DFT results

[LDA] GeSSb₂Te₃ [R3m, No. 160], nanosheet, layer number N = 1 (remark: doubtful): valence band maximum below the vacuum level = 4.72 eV
[PBEsol] tin(IV) sulfide, neutral Sn on the S site in a sheet, 36-atom supercell: calculated largest eigenvalue gap in the neighborhood of the Fermi level = 0.317 eV, calculated energy gap between occupied and unoccupied states = 0.146 eV
[PBEsol] ZnCdSe2O6 [P21/c]: average distance from Cd to its 6 nearest neighbors = 2.336 Å, average distance from Zn to its 6 nearest neighbors = 2.133 Å
[PBE] GeSc₂SeTe₃ [Imm2, No. 44]: lattice parameter a = 5.810 Å, cell length b = 5.888 Å, lattice parameter c = 11.50 Å, mass density = 5.270 g cm⁻³, average nearest-neighbor distance ⟨d_NN⟩ = 2.780 Å, shortest interatomic distance = 2.578 Å
[PBEsol] In2NAs [R3m], (11-20) surface, 3.9 Å film: average nearest-neighbor distance ⟨d_NN⟩ = 2.202 Å, extent of the slab's atomic coordinates along the surface normal = 3.084 Å, shortest interatomic distance = 2.069 Å
[rigid-ion Morse (force field)] ordered Ge₀.₅Sn₀.₂₅Si₀.₂₅O₂ [Immm, No. 71]: Voigt–Reuss–Hill shear modulus = 140.1 GPa, isotropic Young's modulus in the Voigt–Reuss–Hill (VRH) scheme = 355.9 GPa, maximum zone-centre vibrational frequency of the computational cell = 1001 cm^-1, mixing energy relative to GeSiO₄ and GeSnO₄ in the Cmmm structure = 37.56 meV atom⁻¹
[r2SCAN] AsBi₃Ga₄ [Amm2, No. 38], S substituting for As, 1/4 substitution: N(E) within ~0.4 eV of E_F = 0.145 states/eV per atom
[PBE] NiCoO2 [R-3m], (11-20) surface, 8.3 Å film: N(E) within ~0.2 eV of E_F = 0.657 states/eV per atom
[r2SCAN] HfN₃NbZr [P3m1, No. 156], (11-20) surface plane, thickness t = 9.6 Å: work function Φ = 3.14 eV
[PBEsol] B2 FeTi, Ag substituting for Fe, 1/16 substitution: N(E) within ~0.4 eV of E_F = 0.546 states/eV per atom
[PBEsol] Fe₄Ni [Fmmm, No. 69], (010) surface plane, thickness t = 3.9 Å: average nearest-neighbor distance ⟨d_NN⟩ = 2.377 Å, extent of the slab's atomic coordinates along the surface normal = 1.927 Å, shortest interatomic distance = 2.330 Å
[PBE] SnSiO4 [Cmmm]: lattice parameter a = 6.327 Å, cell length b = 6.504 Å, lattice parameter c = 2.977 Å, mass density = 5.714 g cm⁻³, average nearest-neighbor distance ⟨d_NN⟩ = 1.854 Å, shortest interatomic distance = 1.776 Å